First-principles data

Li₄Ag₃CaF₁₂ (Im3̄)
functional: r2SCAN shifted to the HSE06 gap
direct absorption onset at α = 10 μm⁻¹: 3.89 eV
direct-transition absorption coefficient α(589 nm): 0.00 per μm
maximum theoretical PV efficiency for a 0.5-micrometer-thick absorber (direct absorption only): 0.5 %

Y₃Mg₃CuAuZn (P6̄)
functional: DFT (r2SCAN)
3d orbital population per Zn atom (occupied states): 9.9
DOS-weighted average of E − EF over occupied Zn 3d states: -7.17 eV

Tl₃AcAs₂O₆ (P3̄m1)
functional: DFT (r2SCAN)
6s orbital population per Tl atom (occupied states): 1.8
occupied Tl 6s band centre relative to the VBM: -4.06 eV
6p orbital population per Tl atom (occupied states): 0.6
occupied Tl 6p band centre relative to the VBM: -2.80 eV
6d orbital population per Ac atom (occupied states): 1.3
occupied Ac 6d band centre relative to the VBM: -4.09 eV

chromium antimony trisulfide (Pnma), 121Sb Mössbauer parameters
functional: r2SCAN+rVV10
Sb isomer shift relative to InSb: -5.72 mm/s
Sb quadrupole coupling constant: 8.97 mm/s
main component Vzz of the EFG tensor at Sb: -20.5 ×10²¹ V/m²
asymmetry parameter η of the Sb EFG tensor: 0.13

Ni15Ge4Si (P4/mmm)
functional: DFT (r2SCAN)
cell volume per atom: 10.9 Å3/atom

AgCoI₄ (I4̄)
functional: r2SCAN+U+rVV10
Co-site μ_spin magnitude (incl. SOC): 2.52 Bohr magnetons
spin contribution to the total magnetic moment with SOC: 2.41 μB per formula unit

C₁₆H₁₃NO₂S (Cc)
functional: r2SCAN+rVV10
electron effective mass m*: 3.60 m0

Bi-2212 (Bi2212) (I4/mmm)
functional: hybrid DFT (HSE06)
theoretical bandgap energy: 0.00 eV

Zr3TiN4 (R-3m)
functional: DFT (r2SCAN)
average Bader volume of Zr: 11.2 Å^3
average Bader volume of Ti: 8.4 Å^3
average Bader volume of N: 12.3 Å^3

SrAuO₂ (Pmma)
functional: DFT (r2SCAN)
DOS at EF with SOC: 0.13 per eV per atom

Sr₂MgPt₄In₃ (P4̄m2)
functional: DFT (r2SCAN)
average Bader volume of Sr: 19.6 Å^3
average Bader volume of Mg: 7.1 Å^3
average Bader volume of Pt: 30.9 Å^3
average Bader volume of In: 20.3 Å^3

CaV₂O₂F₈ (C2/m)
functional: r2SCAN+rVV10
3d orbital population per V atom (occupied states): 2.8
occupied V 3d band centre relative to the VBM: -2.76 eV
2p orbital population per O atom (occupied states): 4.3
occupied O 2p band centre relative to the VBM: -1.02 eV
2p orbital population per F atom (occupied states): 5.6
occupied F 2p band centre relative to the VBM: -2.14 eV

Fe2Ru2Ir5 (C2/m)
functional: DFT (r2SCAN)
formation enthalpy: -0.03 eV atom⁻¹

Pd₂InF₈ (C2/m)
functional: r2SCAN+rVV10
shear modulus: 20.4 GPa
Young's modulus (Y): 54.7 GPa
Poisson's ratio: 0.34
mass density: 5.46 g/cm^3
bulk modulus B: 48.9 GPa
AU: 3.5

TiMoS₃ (P2₁/m)
functional: DFT (r2SCAN)
titanium 3d density of states at the Fermi energy per eV per titanium atom: 1.02
molybdenum 4d density of states at the Fermi energy per eV per molybdenum atom: 0.44
sulfur 3p density of states at the Fermi energy per eV per sulfur atom: 0.077

LaNi8Si3 (C2/c)
functional: DFT (r2SCAN)
lanthanum 5d density of states at the Fermi energy per eV per lanthanum atom: 0.45
lanthanum 4f density of states at the Fermi energy per eV per lanthanum atom: 0.061
nickel 3d density of states at the Fermi energy per eV per nickel atom: 0.67
silicon 3p density of states at the Fermi energy per eV per silicon atom: 0.37